Computed values

We ran ωB97M-V//ωB97X-D3(BJ) on gaseous CoCp(CO)(CNMe) (name: carbonyl(cyclopentadienyl)(methyl isocyanide)cobalt) (remark: not checked against measurements; the double hybrid and the other functionals disagree; spin-contaminated) and found that its electron affinity E(optimized neutral) − E(optimized anion) is 0.20 eV.